First-principles data

Formula	System	Functional	Remark	d(Si-H), q = +1 [Å]	Harmonic Si-H stretching-mode wavenumber (q = +1) [cm⁻¹]	Anharmonic ν(Si-H), q = +1 [cm⁻¹]	Harmonic Si–D stretching frequency, charge state +1 [cm⁻¹]	Si-D local vibrational mode (LVM) frequency with anharmonic correction, charge state +1 [cm⁻¹]
N vacancy with added H and F near the interface of Si3N4 on the polar faces of GaN	Ga-face (0001) GaN/a-Si₃N₄ interface 1, 1.2 Å into the Si₃N₄	r²SCAN	one site in one model; this method missed its lab check	1.451	2461	2421	1770	1749